DFT results

rMS-RPBEl run on V6N2O (P-31m) finished: heat of formation = -0.9 eV/atom
PET-OMat-S (machine-learned potential) run on LiCd2GaS4 (I-42m), biaxially strained by +1.5% in the (001) plane finished: V/N = 24 Å³ per atom
GGA-PBEsol run on TaMoCN (Imm2) finished: elastic Debye temperature θ_D = 709.3 K
r2SCAN+D3(BJ)-ATM run on Cu2InGaSe4 (I-4), +1% uniaxial strain parallel to [110] finished: strain energy per atom = 0.528 meV/atom, uniaxial stress (+ tensile, − compressive) = 0.738 GPa
r²SCAN run on post-perovskite magnesium metasilicate, applied [010]–[100] shear of +3.38% finished: computed minimum vertical band gap = 6.016 eV [measured: unstrained MgSiO3 (enstatite, Pbca): band gap = 8.8 eV (300 K, normal-incidence specular reflectance)]
DFT-LDA run on CdSiN2 (I-42d), P = 10 GPa finished: lowest Γ-point phonon frequency excluding acoustic modes (imaginary reported as negative) = 130.7 cm^-1, orientationally averaged electronic relative permittivity ε_r,∞ = 5.594, orientationally averaged refractive index in the long-wavelength limit = 2.365, birefringence Δn (n_e − n_o) = -0.070
HSE run on SrLa2Se3 (P-3m1) finished: D(E) averaged from about 0.2 eV below to about 0.2 eV above E_F = 0.268 states/eV per atom, G_VRH = 33.09 GPa, isotropic Young's modulus in the Voigt–Reuss–Hill (VRH) scheme = 84.03 GPa, elastic stiffness coefficient c11 = 102.2 GPa, elastic stiffness coefficient c12 = 36.51 GPa, elastic stiffness coefficient c13 = 44.40 GPa
SevenNet-l3i5 (machine-learned potential) run on Be3ZnS2Se2 (R3m) finished: heat of formation = -0.8 eV/atom